First-principles data

Formula & Space group & System & Theory & Remark & Result \\
\hline
Sc2Te3 & - & two-dimensional (2D) nanosheet & DFT-PBE & - & electron affinity (EA) 4.72 eV \\
AlB2As3 & P-6m2 & - & PBE+D3(BJ) & - & E_form 0.28 eV per atom \\
W2SSe3 & P3m1 & under uniaxial strain of +1.5% in the [1-100] direction & GFN1-xTB (tight binding) & - & mean atomic volume 18.5 Å³ per atom \\
Al3CuNi2 & Pm & +1.5% equibiaxial strain in (100), other strain components zero & DFT-PBEsol & - & average nearest-neighbour interatomic distance 2.473 angstrom; shortest Cu–neighbor distance in the first coordination shell 2.520 angstrom; maximum distance from Cu to its first-shell neighbors 2.831 angstrom \\
W2S3Se & P3m1 & -0.5% biaxial strain in the (0001) plane & PBE+D3(BJ) & - & ε(0) 12.2 \\
CoNiTe2 & R-3m & - & vdW-DF & - & DOS near E_F (about ±0.2 eV) 1.165 states/eV per atom; average Fermi velocity 3.456 10⁵ m/s \\
Pt2CoFe & Fm-3m & - & DFT-PBE & not the ground state & DOS near E_F (about ±0.2 eV) 1.326 states/eV per atom; average Fermi velocity 2.623 10⁵ m/s; spin polarisation in the vicinity of the Fermi level -81.64 %; maximum local spin moment 2.993 Bohr magnetons \\
Bi4NO4Br & C2/m & -3% uniaxial strain along [010] & PET-OMat-S+D3(BJ) (machine-learned potential) & - & mean atomic volume 17.8 Å³ per atom \\
Co9NbTa2 & P4/mmm & [110] axis strained by +1.5%, remaining dimensions unchanged & DFT-PBE & - & DOS near E_F (about ±0.4 eV) 1.102 states/eV per atom; energy difference ΔE with respect to the unstrained lattice 3.522 meV atom⁻¹; uniaxial stress σ (positive in tension) 6.386 GPa \\
Zn2SbI & P-6m2 & on the lattice of Zn2AsI & r2SCAN+SOC & - & total DOS at the Fermi energy 0.284 states/eV per atom; average Fermi velocity 7.823 10⁵ m/s \\
TaReSe4 & P-6m2 & - & PBE+D3(BJ) & - & mass density 9.306 g/cm^3; average nearest-neighbour interatomic distance 2.553 angstrom; unit-cell edge length a 3.387 angstrom; unit-cell parameter c 12.27 angstrom; average Ta-site bond length (6 nearest neighbors) 2.586 angstrom \\
W4Te3S5 & - & two-dimensional (2D) nanosheet, in-plane ε_xx = ε_yy = +0.75% & SCAN & - & DOS near E_F (about ±0.2 eV) 0.182 states/eV per atom \\